Calculated properties

## SnTiFeO₆ in P2, #3
r2SCAN+U+rVV10 results
net magnetic moment: 0.0 μB per atom

## AlCoB in Pnma, #62
r²SCAN results
net magnetic moment: 0.0 μB per atom

## Cr2WSe5 in P-3
r2SCAN+rVV10 results
remark: the magnetic order is undecided
net magnetic moment: 0.8 μB per atom

## LaCuSiTe4 in Ama2
r2SCAN+rVV10 results
net magnetic moment: 0.0 μB per atom

## Cu3InO6 in C2/m
r²SCAN results
remark: the magnetic order is undecided
net magnetic moment: 0.1 μB per atom

## In₂SiF₆ in Fm-3m, #225
r2SCAN+rVV10 results
net magnetic moment: 0.0 μB per atom

## TcMoO₅ in P-62m, #189
r2SCAN+U results
remark: the magnetic order is undecided
net magnetic moment: 0.0 μB per atom

## Mn₂BaP₂ in I4/mmm, #139
r2SCAN+rVV10 results
net magnetic moment: 0.0 μB per atom